Task: estimate the HISS result for a Si vacancy with added H near the interface of nitrided SiO2 on 4H-SiC(11-20) (2.2 Å into the 4H-SiC from interface 1) (remark: one site in one model; a broken-symmetry spin state; not checked against measurements).
Answer: dissociation energy for release of a free H atom, defect charge q = -1 in both initial and final states 4.44 eV